{"compound": "zinc antimonite (ZnSb₂O₄)", "space_group": "Pbcm", "method": "HSE06", "calculated band gap E_g [eV]": 3.08}
{"compound": "aluminum phosphide (AlP)", "space_group": "P4₂/mnm", "measured": "AlP (F-43m): band gap 2.5 eV (0 K)", "method": "GW (G0W0@r²SCAN)", "calculated band gap E_g [eV]": 2.89}
{"compound": "CsMg4SbTe3", "space_group": "P21", "method": "HSE06", "calculated band gap E_g [eV]": 2.58}
{"compound": "Be₃ScN₃", "space_group": "R3̄", "method": "HSE06", "calculated band gap E_g [eV]": 3.21}
{"compound": "Y₅Ru₂O₁₂", "space_group": "C2/m", "method": "HSE06", "calculated band gap E_g [eV]": 2.25}
{"compound": "polonium dioxide (PoO₂)", "space_group": "Fm3̄m", "method": "r²SCANh", "calculated band gap E_g [eV]": 2.57}
{"compound": "KAg₂VS₄", "space_group": "I4̄2m", "method": "HSE06", "calculated band gap E_g [eV]": 0.63}
{"compound": "Hf₁₀Tl₂Ga₃C₆", "space_group": "P6̄m2", "method": "r²SCAN", "calculated band gap E_g [eV]": 0.00}
{"compound": "LuInS₂", "space_group": "R3̄m", "method": "HSE06", "calculated band gap E_g [eV]": 1.21}
{"compound": "Ru3PdAl4", "space_group": "Pmmm", "method": "r²SCAN", "calculated band gap E_g [eV]": 0.00}
{"compound": "Mg₉PdSi₁₀P₂₀", "space_group": "P1", "method": "HSE06", "calculated band gap E_g [eV]": 1.63}
{"compound": "La₃ThW₆O₂₄", "space_group": "P1", "method": "HSE06", "calculated band gap E_g [eV]": 2.20}
{"compound": "Ga5O7", "space_group": "Pc", "method": "HSE06", "calculated band gap E_g [eV]": 3.73}
{"compound": "Mg₃HfSn₄I₁₈", "space_group": "C2", "method": "HSE06", "calculated band gap E_g [eV]": 2.29}
{"compound": "In4TeSe3", "space_group": "R3m", "method": "G0W0 with spin-orbit coupling", "calculated band gap E_g [eV]": 1.27}
{"compound": "Sc3CSe2", "space_group": "P-3m1", "method": "r²SCAN", "calculated band gap E_g [eV]": 0.00}
{"compound": "silicon carbide (SiC)", "space_group": "P6₃mc", "measured": "SiC (6H, P63mc): band gap 3.02 eV", "method": "HSE06", "calculated band gap E_g [eV]": 3.31}
{"compound": "ZnGe₂O₅", "space_group": "P2₁/c", "method": "HSE06", "calculated band gap E_g [eV]": 3.13}
{"compound": "CdInF3", "space_group": "Pnma", "method": "HSE06", "calculated band gap E_g [eV]": 3.45}
{"compound": "KMgAs", "space_group": "P4/nmm", "method": "HSE06", "calculated band gap E_g [eV]": 1.99}
{"compound": "TiB4O2N4", "space_group": "P-1", "method": "HSE06", "calculated band gap E_g [eV]": 1.70}
{"compound": "zavaritskite (BiOF)", "space_group": "P4/nmm", "measured": "band gap 3.6 eV (approximate value)", "method": "HSE06", "calculated band gap E_g [eV]": 4.53}
{"compound": "Sb₂TeSe₂", "space_group": "Pnma", "method": "HSE06+D3", "calculated band gap E_g [eV]": 0.95}
{"compound": "Cd₃In₃As₂PSe₃", "space_group": "Pmm2", "method": "HSE06", "calculated band gap E_g [eV]": 0.88}